First-principles data

## monoclinic HfO2, pair made of a F atom occupying an O lattice site and a vacant O site, on the O site with 4 Hf neighbours at a mean 2.20 Å and the O site with 3 Hf neighbours at a mean 2.08 Å, net spin 0 μB at charge -1 and 1 μB at charge -2
HSE06 hybrid DFT results
mass-weighted displacement ΔQ between the charge states (-1/-2): 2.50 amu^½ Å
largest displacement of an atom between the charge states (-1/-2): 0.17 Å

## beta-Si3N4, pair made of antisite Si on the N sublattice and a vacant N site, on the N site with 3 Si neighbours at a mean 1.73 Å and the N site with 3 Si neighbours at a mean 1.74 Å, net spin 1 μB at charge +3 and 0 μB at charge +2
HISS results
remark: the pair isn't bound at some charges
mass-weighted displacement ΔQ between the charge states (+3/+2): 1.36 amu^½ Å
largest displacement of an atom between the charge states (+3/+2): 0.15 Å

## baddeleyite (ZrO2), Si atom occupying a Zr lattice site, net spin 1 μB at charge -1 and 0 μB at charge -2
HISS results
mass-weighted displacement ΔQ between the charge states (-1/-2): 1.76 amu^½ Å
largest displacement of an atom between the charge states (-1/-2): 0.14 Å

## diamond cubic Si [Fd-3m], Pt on Si's site next to interstitial H, net spin 1 μB at charge 0 and 0 μB at charge -1
HSE06 hybrid DFT results
remark: the spin is unsure
mass-weighted displacement ΔQ between the charge states (0/-1): 2.95 amu^½ Å
largest displacement of an atom between the charge states (0/-1): 0.27 Å

## alpha-GaN, K atom occupying a Ga lattice site, net spin 2 μB at charge 0 and 1 μB at charge -1
r2SCAN meta-GGA results
remark: the spin is unsure
mass-weighted displacement ΔQ between the charge states (0/-1): 1.75 amu^½ Å
largest displacement of an atom between the charge states (0/-1): 0.15 Å

## 4H-SiC, Cr atom occupying a Si lattice site, on the quasi-cubic site of Si, net spin 2 μB at charge 0 and 3 μB at charge -1
HSE06 hybrid DFT results
mass-weighted displacement ΔQ between the charge states (0/-1): 0.74 amu^½ Å
largest displacement of an atom between the charge states (0/-1): 0.10 Å

## monoclinic InGaZnO4 [P2/m], Rh atom occupying a Ga lattice site, with its cations ordered, net spin 0 μB at charge +2 and 1 μB at charge +1
HISS results
mass-weighted displacement ΔQ between the charge states (+2/+1): 2.62 amu^½ Å
largest displacement of an atom between the charge states (+2/+1): 0.17 Å

## α-quartz SiO2 [P3221], Au interstitial, net spin 1 μB at charge 0 and 0 μB at charge -1, in a metastable form at charge 0
r2SCAN meta-GGA results
remark: one charge is never the lowest (negative U)
mass-weighted displacement ΔQ between the charge states (0/-1): 2.82 amu^½ Å
largest displacement of an atom between the charge states (0/-1): 0.22 Å

## C [Fd-3m], Mo on C's site, net spin 1 μB at charge +1 and 2 μB at charge 0
r2SCAN meta-GGA results
mass-weighted displacement ΔQ between the charge states (+1/0): 0.44 amu^½ Å
largest displacement of an atom between the charge states (+1/0): 0.04 Å

## regular Si-Si bond near the interface of SiO2 on Si(001) under 1.5% biaxial compression, 1.5 Å into the Si from interface 1, at a site bonded to 1 O + 3 Si
HSE06 hybrid DFT results
remark: one site in one model; one charge is only metastable; a lower state of another sort isn't counted; this method missed its lab check; includes rebonding
mass-weighted displacement ΔQ between the charge states (+2/0): 8.8 amu^½ Å

## diamond-cubic Ge [Fd-3m], substitutional Hg, net spin 2 μB at charge 0 and 1 μB at charge -1
HSE06 hybrid DFT results
remark: the spin is unsure; less sure for a partly filled level; depends on the cell's size
mass-weighted displacement ΔQ between the charge states (0/-1): 1.28 amu^½ Å
largest displacement of an atom between the charge states (0/-1): 0.04 Å